When the band of the bend of CH bonded to two C and Ru (mixed with the C-C stretch of CH bonded to two C and Ru; the 3rd highest in wavenumber of 4 such; 2 modes per cell) at the reacting site after the step N-H* + RuCp2 → N-Ru(C5H5)* + CpH on (0001) surface of β-Si3N4 bearing 6.0 NH2 and 6.0 NH per square nanometer (1.5 nm² per periodic cell) is calculated with r2SCAN+rVV10 (remark: the product may have lower forms), the share of the named motion in the band is 48 %.
When the band of the bend of OH bonded to C and Hf (the lower in wavenumber of 2 such; one mode per cell) at the reacting site after the step O-HfCl3* + glycol → O-HfCl2(OCH2CH2OH)* + HCl (earlier: HfCl4 binds at O-H and loses Cl as HCl) on α-cristobalite SiO2(101) slab bearing 4.9 single silanols (≡Si-OH) per square nanometer of surface (1.6 nm² per periodic cell) is calculated with r2SCAN+rVV10 (remark: the product may have lower forms; less sure, as it couples to atoms that were held), the share of the named motion in the band is 64 %.